orthorhombic ordered Sn0.25Si0.75 in Fmm2, #42 by GFN1-xTB (tight binding) → cell volume per atom 25.4 Å^3/atom